crystal & symmetry & case & experimental value & theory & remark & result \\
\hline
Sn6SSe3Te2 & C2/m, monoclinic & - & - & PET-MAD-S 1.6 (machine-learned potential) & - & lowest optical phonon at the zone centre (negative if imaginary) -89.97 cm⁻¹ \\
ordered In0.75Ga0.25P0.25Sb0.75 & Pmm2, orthorhombic & +0.75% biaxial strain in the (001) plane & - & MACE-MPA-0 (machine-learned potential) & - & lowest optical phonon at the zone centre (negative if imaginary) 42.51 cm⁻¹ \\
cadmium metastannate & R32, rhombohedral & - & - & MACE-MPA-0 (machine-learned potential) & - & lowest optical phonon at the zone centre (negative if imaginary) 74.98 cm⁻¹ \\
ordered Na0.5Li0.5H & P4/mmm, tetragonal & - & - & GGA-PBEsol & doubtful & lowest optical phonon at the zone centre (negative if imaginary) 150.2 cm⁻¹ \\
Ni2CaP2 & I4/mmm, tetragonal & on the lattice of LaNi2P2 & - & GGA-PBEsol & - & lowest optical phonon at the zone centre (negative if imaginary) 111.4 cm⁻¹ \\
marcasite-type RuAs2 & Pnnm & +1.6% biaxial strain in the (001) plane & - & GGA-PBEsol & - & lowest optical phonon at the zone centre (negative if imaginary) 125.9 cm⁻¹ \\
aluminium orthoborate & R-3c, rhombohedral & on the lattice of GaBO3 & - & GGA-PBE & - & lowest optical phonon at the zone centre (negative if imaginary) 257.1 cm⁻¹; mean electronic relative permittivity 3.258; long-wavelength refractive index (mean over directions) 1.805; birefringence (extraordinary less ordinary index) -0.095 \\
Pd2BaSb2 & P4/mmm, tetragonal & +2% biaxial strain in the (001) plane & - & GGA-PBEsol & - & lowest optical phonon at the zone centre (negative if imaginary) 45.03 cm⁻¹ \\
TlCl & Cmcm & -0.5% biaxial strain in the (100) plane & unstrained TlCl (CsCl type, Pm-3m): electronic permittivity = 5.1 (infrared reflectivity oscillator fit); unstrained TlCl (Pm-3m): refractive index = 2.25 (printed as n_e) & GGA-PBEsol & - & lowest optical phonon at the zone centre (negative if imaginary) 21.43 cm⁻¹; mean electronic relative permittivity 5.376; long-wavelength refractive index (mean over directions) 2.319 \\
indium(II) selenide & I4/mcm, tetragonal & on the lattice of InTe & - & r2SCAN meta-GGA & - & lowest optical phonon at the zone centre (negative if imaginary) -45.70 cm⁻¹ \\
BaLaPd4As4 & C2/m & - & - & SevenNet-l3i5 (machine-learned potential) & - & lowest optical phonon at the zone centre (negative if imaginary) 19.66 cm⁻¹ \\
GeSi2 & P3m1 & -3% uniaxial strain along [0001], other dimensions held & - & PET-OMat-S (machine-learned potential) & - & lowest optical phonon at the zone centre (negative if imaginary) 69.93 cm⁻¹ \\